Calculated properties

crystal, method, remark, transition-state Ta–Cl bond length for the bond being broken [Å], "absolute value of the transition-state imaginary frequency, frozen slab [1/cm]", transition-state net Bader charge of the adsorbate [e], ZPE difference between transition state and initial state [eV]
"Ta(HCl)(NH)* → Ta(NH)* + HCl* on TaN(10-11) (ε phase, N-term.)", rev-vdW-DF2, "a lower path, on which other bonds change too, may exist; a reactant or product has no intact minimum; further bonds break past the saddle", 3.48, 61, 0.38, 0.01
"Cl atom transfer from adsorbed TaCl₂ to the Al-terminated Al₃Ta(110) surface, leaving TaCl*", rev-vdW-DF2, -, 3.67, 41, -1.30, -0.01